Computed values

| compound | space group | system | functional | remark | surface energy σ [J/m^2] |
|---|---|---|---|---|---|
| Au₂CsF₇ | No. 15 | (001) facet, 12.6 Å film | r²SCAN | - | 0.11 |
| MnScSi | No. 129 | (100) facet, 9.4 Å film | TM | doubtful: it includes the strain energy of another functional's geometry | 2.29 |
| B₂IrLa₂N₂Rh | No. 115 | (001) facet, 15.0 Å film | HSE | doubtful: it includes the strain energy of another functional's geometry | 0.99 |
| BeSb₂Si | No. 122 | (110) facet, 8.2 Å film | GGA-PBEsol | - | 0.85 |